DFT results

Q: What does DFT (r2SCAN) give for YbFCl in P4/nmm (at 12 GPa) (remark: doubtful: two programs disagree under PBEsol)?
A: The electron effective mass m* is 0.44 m_e.

Q: What does MACE-MPA-0 (machine-learned potential) give for SrTiPb2O6 in No. 99 (remark: doubtful: it relaxed to a cell whose proportions differ from the given one's by over 8%)?
A: The volume per atom is 15.2 A^3/atom.

Task: estimate the sX-LDA result for VS2 in No. 205 (up-up-down-down spin configuration).
Answer: net magnetization 0.00 μB per atom

Q: What does AM05 give for SrAl2ZrO6 in No. 123?
A: The electron effective mass m* is 0.60 m_e.

Task: estimate the MS-PBEl result for ScRh4Al3 in No. 47 (in the ScRh4Ga3 lattice).
Answer: DOS within ~0.2 eV of EF 0.278 states/eV per atom

Q: What does MS-PBEl give for In3Sb2As in No. 139 (+1.6% strain applied along the [110] axis)?
A: The DOS within ~0.2 eV of EF is 0.568 states/eV per atom.

Task: estimate the DFT (PBEsol) result for Cr4BC in No. 97 (biaxially strained by +0.8% in the (001) plane).
Answer: DOS within ~0.2 eV of EF 0.854 states/eV per atom, strain-induced change in total energy 2.082 meV per atom and avg. in-plane stress (+ = tension) 4.657 GPa

Q: What does GFN1-xTB (tight binding) give for B3N2P in No. 42?
A: The volume per atom is 11.6 A^3/atom.

Q: What does MACE-MPA-0 (machine-learned potential) give for ScNb4Fe5 in P4/mmm?
A: The C44 is 61.32 GPa, the Poisson's ratio (Voigt–Reuss–Hill average) is 0.322, the longitudinal sound speed in the polycrystalline material is 5.536 km/s, the transverse sound velocity vt of the polycrystalline aggregate is 2.838 km/s and the Debye temperature (elastic) is 386.9 K.

Task: estimate the DFT (PBEsol) result for Fe in Fm-3m (+1.5% uniaxial strain along [111]).
Answer: DOS within ~0.2 eV of EF 1.656 states/eV per atom, average vF 3.724 10⁵ m/s, spin polarisation of the electronic states near the Fermi level -8.59 % and uniaxial stress (tension positive) 8.650 GPa

Task: estimate the mBJ result for LaTaN2O in No. 154.
Answer: reciprocal of the direction-averaged inverse hole effective mass 1.258 m_e and median optical excitation energy 6.000 eV

Task: estimate the rev-vdW-DF2 result for HfTiSSe3 in Pm (+4.5% shear strain between [010] and [100]).
Answer: DOS within ~0.2 eV of EF 0.183 states/eV per atom, strain-induced change in total energy 1.972 meV per atom and σ_shear 0.611 GPa